First-principles data

Ag2RuF8 in C2/m, monoclinic / hybrid DFT (HSE06) / calculated band gap 0.00 eV
Ca4Au3Ge in Pmm2, orthorhombic / DFT (r2SCAN) / width of the hyperbolic region 0.00 eV / average interband ε₂ between 800 and 2500 nm 28
Ti3InO in Pm-3m, cubic / DFT (r2SCAN) / mean Bader effective charge QB of Ti 1.05 e / mean Bader effective charge QB of In -1.58 e / mean Bader effective charge QB of O -1.57 e
V5MoGe2 in P-4m2, tetragonal / DFT (r2SCAN) / average interband ε₂ between 800 and 2500 nm 50
Na3Sc2SbTe6 in C2/m, monoclinic / r2SCAN+rVV10 shifted to the HSE06 gap / calculated blueshift of the absorption onset from the bandgap 0.26 eV / direct absorption edge (α = 10 μm⁻¹) 2.25 eV / coefficient of direct absorption for 589 nm light 0.00 per μm / ideal PCE at 0.5 μm absorber thickness (direct transitions only) 15.5 %
Ca4CoSn8 in Pmm2, orthorhombic / DFT (r2SCAN) / EFG Vzz (Co) -2.59 ×10²¹ V/m² / EFG asymmetry parameter η at the Co site 0.36 / Co NQCC (absolute value) 26.3 MHz / max. NQR freq. (Co) 5.57 MHz
AgBi2US6 in R3 / r2SCAN+rVV10 / electron band mass 10.00 m_e
Ba(O2)F in Cm, monoclinic / r2SCAN shifted to the HSE06 gap / refractive index (589 nm, nearly ⊥ ab plane) 1.69 / refractive index nb at 589 nm 1.77 / index of refraction at 3° to the a-axis for a wavelength of 589 nm 2.14